Simulation summary

formula	method	remark	valence band step from PtTe₂ to ZrSeS [eV]
PtTe₂/ZrSeS vdW heterojunction	r²SCAN+rVV10 with HSE06 band edges	unreliable, as it has next to no gap; this method failed a lab check: barrier for holes	-1.39